When CsRbK2V2O7 (C2/m) is calculated with r²SCAN, the hole effective mass at 2 degrees from the crystallographic a direction is 6.3 m₀, the hole effective mass along the b axis is 6.4 m₀ and the effective hole mass along a direction tilted 2° from the normal to the a–b plane is 15 m₀.
When ReC2O2I2 (R-3, no. 148) is calculated with r²SCAN+rVV10, the mh (∥ ab) is 3.7 m₀ and the effective mass of holes in the c direction is 13 m₀.